Simulation summary

compound, space group, functional, remark, formation energy referenced to the Cmc21 phases of LaNbO₄ and LuNbO₄ [meV per atom]
LaLuNb2O8, Cm, HSE06, doubtful: it includes the strain energy of another functional's geometry, 9.260